a parallel bilayer of SnS2 on GaSe midway between AbbA BcA and AbbA CaB stacking (sites lettered from the bottom, anions in capitals, strained to a common lattice) was studied in r2SCAN+rVV10 (remark: not checked against measurements), where its energy relative to AbbA BcA stacking equals 17.41 meV per unit cell, its interlayer spacing between the facing atomic planes equals 3.305 Å and its electrostatic potential step (vacuum above minus below) equals -48.5 mV.
Within r2SCAN+rVV10, a parallel bilayer of CdBr2 on InSe with its upper layer shifted 5/6 of the cell's long diagonal from AbbA AbC stacking (sites lettered from the bottom, anions in capitals, strained to a common lattice, AbbA BcA is at 1/3) (remark: not checked against measurements) is found to have an energy relative to AbbA BcA stacking of 45.70 meV per unit cell, an interlayer spacing between the facing atomic planes of 3.590 Å and an electrostatic potential step (vacuum above minus below) of 37.2 mV.
a parallel bilayer of HfSe2 on GaSe midway between AbbA BcA and AbbA CaB stacking (sites lettered from the bottom, anions in capitals, strained to a common lattice) was studied in r2SCAN+rVV10 (remark: not checked against measurements), where its energy relative to AbbA BcA stacking equals 19.28 meV per unit cell, its interlayer spacing between the facing atomic planes equals 3.344 Å and its electrostatic potential step (vacuum above minus below) equals -32.4 mV.
Within DFT (LDA), a parallel bilayer of ZrS2 on GaSe in AbbA AbC stacking (sites lettered from the bottom, anions in capitals, strained to a common lattice) (remark: not checked against measurements) is found to have an energy relative to AbbA BcA stacking of 61.84 meV per unit cell, an interlayer spacing between the facing atomic planes of 3.517 Å and an electrostatic potential step (vacuum above minus below) of -261.1 mV.
a parallel bilayer of SnS2 on GaS with its upper layer shifted 1/6 of the cell's long diagonal from AbbA AbC stacking (sites lettered from the bottom, anions in capitals, strained to a common lattice, AbbA BcA is at 1/3) was studied in r2SCAN+rVV10 (remark: not checked against measurements), where its energy relative to AbbA BcA stacking equals 41.75 meV per unit cell, its interlayer spacing between the facing atomic planes equals 3.505 Å and its electrostatic potential step (vacuum above minus below) equals -18.3 mV.
Within r2SCAN+rVV10, a parallel bilayer of ZrSe2 on GaSe with its upper layer shifted 7/12 of the cell's long diagonal from AbbA AbC stacking (sites lettered from the bottom, anions in capitals, strained to a common lattice, AbbA BcA is at 1/3) (remark: not checked against measurements) is found to have an energy relative to AbbA BcA stacking of 19.10 meV per unit cell, an interlayer spacing between the facing atomic planes of 3.300 Å and an electrostatic potential step (vacuum above minus below) of -22.0 mV.
Within r2SCAN+rVV10, a parallel bilayer of PtS2 on GaS with its upper layer shifted 5/12 of the cell's long diagonal from AbbA AbC stacking (sites lettered from the bottom, anions in capitals, strained to a common lattice, AbbA BcA is at 1/3) (remark: not checked against measurements) is found to have an energy relative to AbbA BcA stacking of 9.94 meV per unit cell, an interlayer spacing between the facing atomic planes of 3.135 Å and an electrostatic potential step (vacuum above minus below) of -165.9 mV.
a parallel heterobilayer of SnSe₂ on GaSe with AbbA CaB stacking (sites lettered from the bottom, anions in capitals, strained to a common lattice) was studied in DFT (LDA) (remark: not checked against measurements), where its energy relative to AbbA BcA stacking equals 8.72 meV per unit cell, its interlayer spacing between the facing atomic planes equals 2.992 Å, its electrostatic potential step (vacuum above minus below) equals -15.5 mV, its interlayer shear mode of rigid layers equals 14.7 cm-1 and its interlayer breathing mode of rigid layers equals 25.2 cm-1.
Within HSE06-D3(BJ) on r2SCAN+rVV10 geometries, a parallel bilayer of CdI2-type CaCl2 on InSe in AbbA CaB stacking (sites lettered from the bottom, anions in capitals, strained to a common lattice) (remark: not checked against measurements; sensitive to the layer spacing, which this method didn't relax) is found to have an energy relative to AbbA BcA stacking of -8.25 meV per unit cell.
a parallel bilayer of CdI2-type PbCl2 on InSe in AbbA AbC stacking (sites lettered from the bottom, anions in capitals, strained to a common lattice) was studied in optB86b-vdW (remark: not checked against measurements; sensitive to the choice of valence shells), where its energy relative to AbbA BcA stacking equals 78.09 meV per unit cell and its interlayer spacing between the facing atomic planes equals 3.688 Å.
Within DFT (LDA), a parallel heterobilayer of HfS₂ on GaS with AbbA CaB stacking (sites lettered from the bottom, anions in capitals, strained to a common lattice) (remark: not checked against measurements) is found to have an energy relative to AbbA BcA stacking of 18.63 meV per unit cell, an interlayer spacing between the facing atomic planes of 2.993 Å, an electrostatic potential step (vacuum above minus below) of 36.3 mV, an interlayer shear mode of rigid layers of 12.0 cm-1 and an interlayer breathing mode of rigid layers of 30.0 cm-1.